Computed values

1. β-silicon nitride (P6₃/m), missing nitrogen atom adjacent to a titanium atom occupying a silicon lattice site, charge +1, on the N site with 3 Si at 1.73 Å, atom: Si with 3 N at 1.72 to 1.76 Å, 1.7 Å from the defect: DFT-r2SCAN (remark: the vacancy's electrons may be shared out unevenly) Si Bader charge q (ground state) 2.30 e, Δq_Bader(Si) relative to the pristine bulk -0.78 e
2. the gas-phase dissociation TiOBr2⁻ → TiOBr + Br⁻: ωB97M-V//ωB97X-D3(BJ) (remark: not checked against measurements; unsure, as CCSD(T) disagrees) ΔE_diss(0 K) 3.16 eV
3. breakup of the gaseous Y(NH₂)⁺ ion into a singly charged yttrium cation and neutral NH₂: ωB97M-V//ωB97X-D3(BJ) (remark: not checked against measurements; a ground state's spin is unsure; spin-contaminated) ΔE_diss(0 K) 4.33 eV
4. zinc-blende ZnSe (F-43m), interstitial Cu: DD-RSH-CAM (remark: a lower state may be missing; this method missed its lab check) highest thermodynamically stable charge state 1 e, minimum stable charge q_min 0.00 e
5. O-site vacancy in a low-density amorphous InGaZnO₄ model (5.53 g/cm³), model 1 (168 atoms/cell): HISS (remark: a learned potential made the glass; not checked against measurements) E_m (long-range, from the deepest site), q = +2 1.67 eV
6. gaseous CHCl, name: chloromethylene: ωB97M-V//ωB97X-D3(BJ) (remark: not checked against measurements; a ground state's spin is unsure) vertical electron affinity 0.87 eV
7. the reaction MoO2Br2* + B* → MoO2Br* + BBr* on Mo(110): harmonic transition-state theory on optB88-vdW//rev-vdW-DF2 (remark: the same calculation in rev-vdW-DF2 missed its lab check on barriers) log10(k_f/s⁻¹) at 200 °C, per site at unit coverages 1.8, log10(k_f/s⁻¹) at 300 °C, per site at unit coverages 3.7, log10(k_f/s⁻¹) at 400 °C, per site at unit coverages 5.1, lg(k_rev/s⁻¹) at 300 °C, site-normalised, unit coverages 8.7
8. HI on I-precovered Ru(0001) (5.9 I/nm²), 1.02 nm² surface supercell: optB88-vdW//rev-vdW-DF2 (remark: the same calculation in rev-vdW-DF2 missed its lab check on clean surfaces) ΔE_ads (negative for stable adsorption) -0.74 eV
9. rhombohedral ordered PbZr₀.₅Ti₀.₅O₃ (R3m), molybdenum atom occupying a titanium lattice site: DFT-r2SCAN (remark: the spin is unsure) number of unpaired electrons per defect of charge +2 0.0, number of unpaired electrons per defect of charge +1 1, number of unpaired electrons per defect of charge 0 2, number of unpaired electrons per defect of charge -1 3, Mo site-projected magnetic moment inside the PAW augmentation sphere, defect charge +1 0.80 Bohr magnetons, Mo site-projected magnetic moment inside the PAW augmentation sphere, defect charge 0 1.57 Bohr magnetons
10. Al-doped polar orthorhombic ZrO₂ (Pca2₁) with Al on 6.25% of cation sites and charge-compensating vacancies on 1.56% of O sites, (001)-oriented film, ε = -2% (biaxial), one Zr₃₀Al₂O₆₃ special quasirandom structure, monodomain, x1 along the long cell axis, x3 along P referenced to fluorite: r2SCAN+rVV10 (remark: not checked against measurements; functionals disagree widely) e33 -0.73 C/m²
11. O vacancy near the interfaces of HfO₂ over SiO₂ on Si(001), interface no. 4, lower (001) face of Si/amorphous SiO₂, 2.2 Å from the interface into the SiO₂, site coordinated by 2 Si: DFT-HSE06 (remark: one site in one model) total spin magnetic moment (q = 0) 0.00 Bohr magnetons, d_min(Si–Si) across the vacancy, q = 0 2.39 Å
12. polar dissociation of an isolated GeH(CF₃) molecule by electron impact to isomerized Ge(CF₃)⁺ and H⁻: B2GP-PLYP-D3(BJ)//ωB97X-D3(BJ) (remark: not checked against measurements) thermodynamic threshold energy at 0 K 9.57 eV
13. InF₃ surface with (011̄2) orientation, top In atom (originally bonded to 6 F) carrying 2 CH3 (the surface has 2 F fewer), surface unit cell of 1.17 nm²: r2SCAN+rVV10 (remark: a state may be metastable) Bader partial charge on the indium atom 1.84 e, total Bader charge of the ligands -0.55 e, outward displacement of the In atom 0.38 Å, d_min(In–surface) 2.10 Å, N_b(In–surface), remaining 4
14. gas-phase reaction GeH4 → GeH3 + H: r2SCAN-D4//PBE0-D3(BJ) ΔH_diss(298 K) of the bond 343.3 kJ mol⁻¹
15. α-quartz silicon dioxide, hafnium atom occupying a silicon lattice site adjacent to a carbon atom occupying a silicon lattice site, charge 0, C1 symmetry, local vibrational mode: the highest of 5, in a phonon gap: PBEsol at r2SCAN's lattice (remark: its lab check passed, but had no case like this; the structure may be metastable in r2SCAN) harmonic wavenumber ν̃ 1017 cm⁻¹
16. wurtzite AlN with Be on 18.8% of the cation sites and compensating vacancies on 6.25% of the N sites, stress-free, one quasi-random Al39Be9N45 cell: DFT (LDA) (remark: the same calculation in r2SCAN+rVV10 missed its lab check) kt² 8.1 %
17. wurtzite AlN alloyed with Li and Ta at 8.33% and 8.33% of the cation sites, respectively, stress-free, Al₄₀Li₄Ta₄N₄₈ SQS supercell, one configuration, monodomain: DFT-HSE06 (remark: not checked against measurements) e33 2.20 C/m², e31 -0.63 C/m², e15 -0.25 C/m², substrate-clamped piezoelectric coefficient (e31,f) -1.65 C/m²
18. gas-phase reaction BCl2(OPh) → BCl2 + OPh: CCSD(T)//PBE0-D3(BJ) (remark: not checked against measurements) ΔH_diss(298 K) of the bond 480.8 kJ mol⁻¹
19. gaseous Al(N(CH3)2)Br2, 10 Pa in 100 Pa of N2: unimolecular rate theory on CCSD(T)//PBE0-D3(BJ) (remark: the same calculation in ωB97M-V missed its lab check on main-group rates) log10(total rate constant/s⁻¹) for single-step unimolecular thermal decomposition at 100 °C -10.3, log10(total rate constant/s⁻¹) for single-step unimolecular thermal decomposition at 200 °C -5.2, log10(total rate constant/s⁻¹) for single-step unimolecular thermal decomposition at 300 °C -2.0, log10(total rate constant/s⁻¹) for single-step unimolecular thermal decomposition at 400 °C 0.3, decomposition temperature at a total one-step unimolecular rate of 0.01 s⁻¹ 300 °C
20. monolayer MoS₂ supported by a polar CuGaP₂Se₆ monolayer, 2×2 on 1×1 cells, the polar layer strained to fit: r2SCAN+rVV10 (remark: not checked against measurements) in-plane biaxial strain of the CuGaP₂Se₆ layer 0.40 %, magnitude of the electrostatic potential step across a lone CuGaP2Se6 layer on this lattice 0.358 V, in-plane biaxial strain of the MoS₂ layer 0.00 %
21. amorphous mixed oxide of indium, gallium and zinc in the atomic proportions 2:3:1, Ga atom (neighbours O at 1.82, 1.83 and 1.88 Å; H at 1.54 Å; nearest metal Ga at 2.95 Å; 1.54 Å from the defect) at an O vacancy holding one H (charge -1; as H on metal; the missing O was bonded to 1 In and 2 Ga; nearest metals Ga at 1.8 Å, Ga at 1.8 Å, In at 2.1 Å, Ga at 3.6 Å and Ga at 3.6 Å): r2SCAN ΔSCF (remark: not checked against measurements; a learned potential made the glass; it may ionize in a larger cell; metals trap two of the electrons, and in HSE06 such forms are almost never as stable as charge +1; without the cell's charged background, about 0.2 eV higher per unit of positive charge) Ga 2p core-level shift (CLS) from the mean Ga binding energy in the pristine film -0.37 eV
22. polar orthorhombic (Pca21) ZrO2 with Ce on 6.25% of the cation sites, (001) film at -1% biaxial strain, one quasi-random Zr30Ce2O64 cell, single domain, axis 1 the long one and 3 along the polarization as counted from fluorite: r2SCAN+rVV10 (remark: not checked against measurements) d33,f (clamped film, out-of-plane) -3.80 pm/V
23. hydrogenated amorphous silicon carbonitride (a-SiCN:H, 39 at.% H, Si₃₆N₂₂C₂₈H₅₄ cell), reaction Si-H + H2O → Si-OH + H2 of one molecule with one Si-H bond, at one 1.48 Å bond picked for a low product, with the attacked Si bonded to 2 H, 1 N and 1 C, and the leaving H to 1 Si, with the molecule beside it, before it reacts: r2SCAN+rVV10 (remark: the glass is a bond-switching model) distance between the attacked Si and the leaving H 1.48 Å, separation between the Si under attack and the incoming molecule's O 3.46 Å, internuclear distance r from the transferred H to the O of the attacking molecule 0.97 Å, leaving-H to transferred-H distance 1.91 Å
24. amorphous In-Ga-Zn oxide (In:Ga:Zn = 3:1:1), O atom (bonded to 3 In and 1 Ga at 1.86 to 2.50 Å), defect-free, quenched sample 1: DFT-r2SCAN (remark: such values missed their lab check; a learned potential made the glass) ¹⁷O C_Q -3.26 MHz, electric field gradient asymmetry parameter 0.51
25. a-Al₂O₃/a-In₃GaZn₂O₈ stack, In atom (bonded to 5 O at 2.06 to 2.38 Å; 3.8 Å from the defect's centre; 5.0 Å into the amorphous In3GaZn2O8 from the interface) at an O vacancy with added 2 H (charge +4; 2.0 Å into the amorphous In3GaZn2O8 from the interface) in a stack: PBEsol ΔSCF on HSE06 geometries (remark: atoms' shifts narrowly missed their lab check; one small model of the interface; includes a wider rearrangement of the stack; the passivant doesn't stay bonded at the defect; a final state kept from drawing electrons into an empty level) defect-induced shift in the In 3d binding energy of the same atom 1.23 eV, In 3d chemical shift due to initial-state effects, relative to the same atom in the defect-free system 1.29 eV, In 3d chemical shift due to final-state effects, relative to the same atom in the defect-free system -0.06 eV
26. Si-terminated IrSi(011) slab with one W atom substituted for Si in its uppermost atomic plane, indexed with b < a < c: r2SCAN+rVV10 on rescaled rev-vdW-DF2 geometries (remark: the same calculation in rev-vdW-DF2 missed its lab check on pure metals; reference state: a whole plane shifted sideways, so it may depend on the slab's size) energy change on moving the impurity to this site from an equivalent site 4.5 Å below the surface 0.91 eV
27. gas-phase addition Nb((CH3)3CN)(N(CH3)2)3 + SiH4 → NbH(SiH3NC(CH3)3)(N(CH3)2)3: ωB97X-D3(BJ) Hirshfeld partial charge on the Nb atom of the first reactant 0.78 e, separation between the Si and H atoms of the second reactant's reacting bond 1.48 Å, BO_Mayer(Si–H) of the reacting bond in reactant 2 0.96, Hirshfeld charge of the silicon atom in the second reactant 0.29 e
28. gaseous SbH2(OMe), name: dihydrido(methoxo)antimony: ωB97M-V without VV10//ωB97X-D3(BJ) (remark: not checked against measurements) mean electronic polarisability at zero frequency 8.94 Å³
29. W replacing one Si atom at a depth of 3.1 Å in Ni-terminated δ-Ni₂Si(100), indexed with b < a < c: RPBE on rescaled rev-vdW-DF2 geometries (remark: the same calculation in rev-vdW-DF2 missed its lab check on pure metals; reference state: metastable, as a structure with a displaced host atom lies lower) energy change on moving the impurity to this site from an equivalent site 3.5 Å below the surface 0.04 eV
30. a single Ir adatom on bare GaN(10-10): r2SCAN+rVV10 distance to the closest N atom at the transition state for the easiest surface hop 1.88 Å, vertical distance above the clean surface's outermost atom at the saddle of the minimum-barrier hop 1.59 Å, Bader charge at the transition state of the lowest-barrier hop -0.12 e, absolute Hirshfeld spin moment of the adatom at the saddle point of the easiest hop 0.90 Bohr magnetons
31. O on As's site with added H near the interface of Al2O3 on As-terminated In0.5Ga0.5As(001), interface 1 (Al₂O₃ on the upper As-terminated In₀.₅Ga₀.₅As(001) face), 4.4 Å into the In₀.₅Ga₀.₅As: DFT-HSE06 (remark: one site in one model; its depth differs with its charge; this method missed its lab check) thermodynamic charge-state transition energy (+2/0) from the valence band top of In₀.₅Ga₀.₅As 0.26 eV
32. zincblende indium(III) phosphide, platinum atom occupying an indium lattice site, dopant-favourable growth limit, (Δμ_Pt, Δμ_In) = (-1.37, -0.2) eV with respect to the elements: r2SCAN+rVV10 with HSE06 band edges (remark: not checked against measurements) defect formation energy of the +1 charge state for E_F at the valence band edge 2.58 eV, defect formation energy of the 0 charge state for E_F at the valence band edge 3.04 eV, defect formation energy of the -1 charge state for E_F at the valence band edge 3.91 eV, defect formation energy of the -2 charge state for E_F at the valence band edge 5.25 eV, ΔH_f (E_F = E_VBM + E_g/2) 3.04 eV